Within HSE, Mg3RuPd2Si3 (space group P-62m) is found to have a calculated band gap of 0.0 eV.